α-cristobalite SiO2(101) with 2.4 OSiMe3 and 2.4 OH per nm², B atom (bonded to 3 F, and to O of the surface) of intact adsorbed BF3, coverage 0.61 per nm² by PBEsol ΔSCF on r2SCAN+rVV10 geometries (remark: not checked against measurements; one of several forms of this termination) => E_B(B 1s) − E_B(B 1s of B bonded to 3 F in gas-phase BF3) -2.93 eV